{"compound": "Hg3TeSe2(010) surface", "space_group": "Cc", "method": "r2SCAN+rVV10", "ionization energy [eV]": 5.30}
{"compound": "UOsGa3", "space_group": "Pnma", "method": "r2SCAN", "density [g/cm³]": 11.23, "energy above competing phases [meV/atom]": 130, "cohesive energy [eV/atom]": 4.72, "states at Fermi level [per eV per atom]": 0.44}